Computed values

## mercury zirconium sulfide HgZrS₂ [R3̄m, rhombohedral], temperature: 300
Boltzmann equation in r2SCAN results
mode-averaged phonon linewidth normalized by frequency at 300 K in r2SCAN with van der Waals corrections: 24.0 %

## Tl₂GeTe₅ [P4/mbm, tetragonal]
Boltzmann equation in r2SCAN+rVV10 results
mode-averaged phonon linewidth normalized by frequency at 300 K in r2SCAN with van der Waals corrections: 9.2 %

## calcium gadolinium oxide Ca₂GdO₃ [P3̄m1, trigonal]
Boltzmann equation in r2SCAN+rVV10 results
mode-averaged phonon linewidth normalized by frequency at 300 K in r2SCAN with van der Waals corrections: 1.1 %

## Cd₂SnGeAs₄ [I4̄, tetragonal]
Boltzmann equation in r2SCAN+rVV10 results
mode-averaged phonon linewidth normalized by frequency at 300 K in r2SCAN with van der Waals corrections: 1.4 %

## CuGeAsTe [R3m, rhombohedral]
Boltzmann equation in r2SCAN+rVV10 results
mode-averaged phonon linewidth normalized by frequency at 300 K in r2SCAN with van der Waals corrections: 0.8 %

## CdPo (cadmium polonide) [F4̄3m, cubic]
Boltzmann equation in r2SCAN+rVV10 results
mode-averaged phonon linewidth normalized by frequency at 300 K in r2SCAN with van der Waals corrections: 3.1 %

## LiGe₂Te₃ [Pnma, orthorhombic]
Boltzmann equation in r2SCAN+rVV10 results
mode-averaged phonon linewidth normalized by frequency at 300 K in r2SCAN with van der Waals corrections: 15.3 %

## Hg2ZnSe3 [Imm2], temperature: 300
Boltzmann equation in r2SCAN+rVV10 results
mode-averaged phonon linewidth normalized by frequency at 300 K in r2SCAN with van der Waals corrections: 7.5 %
wave-like tunneling fraction of the lattice thermal conductivity at 300 K from r2SCAN with van der Waals corrections: 16.07 %

## HgIn4Te3 [P2/c]
Boltzmann equation in r2SCAN+rVV10 results
mode-averaged phonon linewidth normalized by frequency at 300 K in r2SCAN with van der Waals corrections: 7.5 %

## AgAlS2 [P3m1]
Boltzmann equation in r2SCAN+rVV10 results
mode-averaged phonon linewidth normalized by frequency at 300 K in r2SCAN with van der Waals corrections: 38.7 %